[SevenNet-0 (machine-learned potential)] hexagonal GaLaPd in #187, Hg substitutional on Ga, on 1 of 12 sublattice sites: substitution energy = 0.52 eV
[r2SCAN] monoclinic ordered In₀.₂₅Al₀.₇₅N in #4, Si substitutional on N (site 1 of 4), on 1 of 16 sublattice sites: substitution energy = 7.06 eV
[PBEsol] tetragonal Ag₂GeMgS₄ in #82, Ga substitutional on Ge, on 1 of 5 sublattice sites: substitution energy = -0.06 eV
[HSE06] Sc2TiRh5B2 in P4/mbm, C substituting for B, 1 in 8 (remark: doubtful: it includes the strain energy of another functional's geometry): substitution energy = 2.47 eV
[MACE-MPA-0 (machine-learned potential)] YSc2Pd4Zn in R-3m, Li substituting for Zn, 1 in 4: substitution energy = 0.13 eV
[r²SCAN-L] triclinic ordered AlAs₀.₆₂₅Sb₀.₃₇₅ in #1, Ge substitutional on Sb (site 3 of 3), on 1 of 6 sublattice sites (remark: doubtful: it includes the strain energy of another functional's geometry): substitution energy = 0.88 eV
[HSE06] orthorhombic AgCa₂Pd₃Sb₄ in #21, Zn substitutional on Pd (5-fold site), on 1 of 9 sublattice sites: substitution energy = 1.13 eV
[SCAN+rVV10] Nb2IrSi2 in C2/m, Bi substituting for Si (next to 1 Ir, 7 Nb and 1 Si), 1 in 12 (remark: doubtful: it includes the strain energy of another functional's geometry): substitution energy = 3.14 eV
[r²SCAN+D3(BJ)-ATM+SOC] MoSi2 in Pnma, Al substituting for Si (10-fold site), 1 in 16: substitution energy = 0.51 eV
[HSE06] LaPd2Ge in Pnma, Cu substituting for Pd, 1 in 16 (remark: doubtful: it includes the strain energy of another functional's geometry): substitution energy = 1.27 eV
[SevenNet-l3i5+D3(BJ) (machine-learned potential)] HfSnS4 in C2/m, Cl substituting for S (next to 2 Hf and 1 Sn), 1 in 24: substitution energy = -0.90 eV
[LDA] tetragonal CoHfIn₅ in #123, Al substitutional on In (12-fold site), on 1 of 20 sublattice sites (remark: doubtful: it includes the strain energy of another functional's geometry): substitution energy = -0.18 eV